Computed values

1. monoclinic F3 Li1 Na2 (C2/m): r2SCAN enthalpy of formation -2.98 eV per atom
2. SrGe2As2 (R-3m): vdW-DF3-opt2 enthalpy of formation -0.46 eV per atom
3. rhombohedral B2 Co1 O6 Sc1 (R-3): r2SCAN enthalpy of formation -2.57 eV per atom
4. tetragonal I1 La1 O4 Sb2 (P4/mmm): r²SCAN+rVV10 enthalpy of formation -2.04 eV per atom
5. Hf2B3Cl (P-3m1): r2SCAN enthalpy of formation -1.24 eV per atom
6. triclinic Au1 Cs1 I4 O12 (P1): PBEsol enthalpy of formation -0.50 eV per atom
7. NaLi6TaO6 (R-3m): r2SCAN enthalpy of formation -2.35 eV per atom
8. HfS2 (Pa-3): r²SCAN+rVV10 enthalpy of formation -1.55 eV per atom
9. orthorhombic Cu1 Rb1 S4 Y2 (Cmcm): HSE06 enthalpy of formation -1.86 eV per atom
10. tetragonal Al2 Co1 Ge1 Tc4 (P4/mmm): r2SCAN enthalpy of formation -0.35 eV per atom
11. hexagonal Al3 Hf4 (P6/mmm): r2SCAN enthalpy of formation -0.45 eV per atom
12. CdPSeS2 (C2/m): rev-vdW-DF2 enthalpy of formation -0.38 eV per atom